Computed values

crystal  space group  method  vibrational frequency with the highest IR intensity [cm-1]  intensity of the strongest IR band [km/mol]  total IR intensity [km/mol]  highest polar LO phonon frequency [cm-1]
triclinic VBr3  #2  r2SCAN+U+rVV10 and HSE06  239  321  698  321
monoclinic AlNbO4  C2/m  DFT-r2SCAN  516  1417  6708  1036